Computed values

1. ferroelectric orthorhombic hafnium(IV) oxide, In_Hf, charge -2, spin 1/2, about C1 symmetry, nucleus: Hf with 7 O at 2.03 to 2.29 Å, 3.67 Å from the atom with the most spin: HSE06 (remark: this charge is never the stable one; the electron may be partly the host's own) net unpaired spin inside the atomic Voronoi polyhedron 0.014 electrons, d-orbital spin population in the atom's PAW sphere 0.014 electrons
2. AlSb (F-43m) with Zn on 6.25% of the Al sites (1.1×10²¹ cm⁻³), periodic array of neutral dopants, at the undoped r2SCAN+rVV10 lattice, no spin-orbit coupling: r²SCAN (remark: the same calculation in HSE06 missed its lab check) optical effective mass m*_opt (undoped host, rigid bands, same hole concentration) 0.443 m₀, unscreened plasmon energy of the undoped host at matched hole density in the rigid-band approximation (RBA) 1.83 eV
3. freestanding (001)-oriented ZrO2 thin film 6 cation layers thick, cut from the ferroelectric orthorhombic Pca2_1 phase, polar direction [001], NH3 taken up on top and bottom (2 each per 27 Å² cell), faces identified by the polarization of the freshly cut slab: PBEsol on r2SCAN+rVV10 geometries (remark: not checked against measurements; the film left that phase as it relaxed, and what it became depends on the search) surface excess energy per unit area relative to the parent crystal and gaseous NH3 at 0 K, averaged over both sides 0.283 J/m2, ΔE vs. bulk m-phase (P21/c) and free NH3 at 0 K 130.8 meV per cation
4. Si(100)-(2×1) with the dangling bond of every dimer atom saturated by one Cl, C atom (in C4H11N; bonded to 3 C and N) of reacted tBuNH2 (bonded to the surface, from which Cl came loose), adsorption density 0.85 nm⁻²: PBEsol ΔSCF on r2SCAN+rVV10 geometries (remark: other products may be lower) C 1s core-level binding energy (CLBE, from the surface's pre-adsorption vacuum level, aligned to one measured peak) 292.06 eV